First-principles data

Task: estimate the TASK on r2SCAN geometries result for Zn₂SnO₄ (P₄₁₂₂) with 25% Sb substitution for Sn (3.1×10²¹ cm⁻³) (periodic neutral impurities, r2SCAN lattice of the undoped host, spin-orbit coupling neglected) (remark: the same calculation in HSE06 missed its lab check).
Answer: optical effective mass along the c axis (undoped host, rigid bands, same electron concentration) 0.599 mₑ and m_opt,⊥c (undoped host, RBA, matched electron concentration) 0.630 mₑ

Q: What does HSE06 on r2SCAN geometries give for Si_Ga-doped α-Ga₂O₃ (R-3c) at 6.25% Ga-site occupancy (2.6×10^21 cm^-3) (periodic neutral impurities, r2SCAN lattice of the undoped host, spin-orbit coupling neglected) (remark: this method missed its lab check)?
A: The optical effective mass along the c axis (undoped host, rigid bands, same electron concentration) is 0.538 mₑ and the m_opt,⊥c (undoped host, RBA, matched electron concentration) is 0.501 mₑ.